First-principles data

- Zr2Ga2Al [Fdd2]: r2SCAN resistivity–mean free path product along the worst axis 24.4 ×10⁻¹⁶ Ω m²
- MoGaGe [P3212]: r2SCAN imaginary part of the dielectric constant due to interband transitions at 3 eV 20, imaginary part of the dielectric constant due to interband transitions at 5 eV 19
- CdP6N12H4 [Cmce]: r2SCAN shifted to the HSE06 gap index of refraction along a at a wavelength of 589 nm 1.97, refractive index at 589 nm for light polarized along b 1.99, refractive index at 589 nm for light polarized along c 1.95
- V2Rh3In [P4/mmm]: r2SCAN Vzz(V) 1.03 ×10²¹ V/m², electric field gradient asymmetry η at the vanadium nucleus 0.00, magnitude of CQ(V) 1.30 MHz, highest V NQR frequency 0.278 MHz, Vzz(In) -5.65 ×10²¹ V/m², electric field gradient asymmetry η at the indium nucleus 0.00
- Na4LiCe3S8 [R-3m]: r2SCAN per-atom electron population of the occupied Ce(5d) states 2.0, per-atom electron population of the occupied Ce(4f) states 1.0, centre of gravity of the occupied Ce 4f states with respect to the Fermi energy -1.25 eV, per-atom electron population of the occupied S(3p) states 4.8, centre of gravity of the occupied S 3p states with respect to the Fermi energy -2.33 eV
- Y3Se2S2 [C2/m]: r2SCAN+rVV10 imaginary part of the dielectric constant due to interband transitions at 0.5 eV 3.9, imaginary part of the dielectric constant due to interband transitions at 0.75 eV 4.3, imaginary part of the dielectric constant due to interband transitions at 1 eV 2.4, imaginary part of the dielectric constant due to interband transitions at 1.25 eV 3.2, imaginary part of the dielectric constant due to interband transitions at 1.5 eV 2.0, imaginary part of the dielectric constant due to interband transitions at 2 eV 0.64
- orthorhombic Li4SnS4: r2SCAN CBM effective mass 1.00 m_0
- YNi2Zn9 [I41/amd]: r2SCAN per-atom electron population of the occupied Y(4d) states 2.8, centre of gravity of the occupied Y 4d states with respect to the Fermi energy -2.16 eV, per-atom electron population of the occupied Ni(3d) states 9.1, centre of gravity of the occupied Ni 3d states with respect to the Fermi energy -1.67 eV, per-atom electron population of the occupied Zn(3d) states 10, centre of gravity of the occupied Zn 3d states with respect to the Fermi energy -7.49 eV